At the HISS level, neutral antisite tungsten on the titanium sublattice (12-fold site) in tetragonal Ti4WIn3 (P4/mmm) (32-atom cell) shows an electronic DOS in a window of about ±0.4 eV centered on the Fermi energy of 0.486 states/eV per atom.
According to mBEEF, HfPdIn2 (P4/mmm) has an electronic DOS in a window of about ±0.4 eV centered on the Fermi energy of 0.398 states/eV per atom.
According to HSE06, a neutral selenium interstitial in tetragonal Co5Se8 (I-4m2) (26-atom cell) has an electronic DOS in a window of about ±0.4 eV centered on the Fermi energy of 0.267 states/eV per atom.
At the PBEsol level, germanium-site phosphorus (site 3 of 6) in monoclinic SnSi3CGe3 (Pm) (1 in 12) shows an electronic DOS in a window of about ±0.4 eV centered on the Fermi energy of 0.130 states/eV per atom.